DFT results

crystal	symmetry	case	theory	remark	result
β-Si3N4	-	B interstitial migration, q=+1	RPA+ on r²SCAN's orbitals	this method missed its lab check	migration barrier (along [0 0 1]) 0.91 eV
Si	-	N migration by the vacancy mechanism, diamond-cubic, on Si's site, paired with a vacancy of Si, charge 0, unpaired electrons: 1	CCSD(T) embedded in RPA+	The program warned of excitonic_instability at the lowest form or on the highest hop, so an electronic state may not be the lowest; The program warned of gap_may_close and lost_moment; The region's orbitals weren't clearly set apart from the rest in both structures, so the two regions may not be alike; this method missed its lab check	migration barrier (in all three dimensions) 3.54 eV
tetragonal AgMg2AlSe4	No. 121	Ag interstitial migration, ion charge: 1, path: the easiest	r²SCAN+rVV10 on a learned potential's paths	-	migration barrier 0.13 eV
zinc blende AlAs	No. 216	P–vacancy pair moving on the As sublattice, q=-1	HSE06 hybrid DFT	-	migration barrier (in all three dimensions) 2.59 eV; top of the highest hop in which the guest moves 2.59 eV
wurtzite AlN	-	K interstitial migration, q=+1	r2SCAN meta-GGA	r2SCAN's barrier changed by +0.34 eV from the smaller supercell to the larger, so it may not be converged in the cell's size; this method missed its lab check	migration barrier (within the (0 0 1) plane) 0.97 eV
ordered zinc blende SiGe	-	W interstitial migration, q=0	CCSD(T) embedded in RPA+	At the highest saddle the closed shell isn't the lowest electronic state; If the spin changes on the way, to 2 unpaired electrons, the barrier in r2SCAN could be as low as 2.16 eV; If the spin changes on the way, to 2 unpaired electrons, the barrier in HSE06 could be as low as 2.18 eV; If the spin changes on the way, to 4 unpaired electrons, the barrier in r2SCAN in the smaller cell could be as low as 2.20 eV; HSE06's own value at that k-point differs by 0.33 eV from that with the cell's usual sampling, so the defect's levels disperse or its state differs; The region's orbitals weren't clearly set apart from the rest in both structures, so the two regions may not be alike; The program warned of embedding_orbital_count_uncertain	migration barrier (in all three dimensions) 2.54 eV
LaAlO3	-	Li migration by the interstitial mechanism, rhombohedral, charge +1	r2SCAN meta-GGA	this method missed its lab check	migration barrier (in all three dimensions) 0.66 eV
BAs	-	Li migration by the interstitial mechanism, zinc-blende, charge +1	CCSD(T) embedded in RPA+	The region's orbitals weren't clearly set apart from the rest in both structures, so the two regions may not be alike; this method missed its lab check	migration barrier (in all three dimensions) 1.40 eV